Crystal	Space group	Functional	ΔEf [eV atom⁻¹]
trigonal Ge2S3Se	P-3m1	HSE06+D3(BJ)	-0.35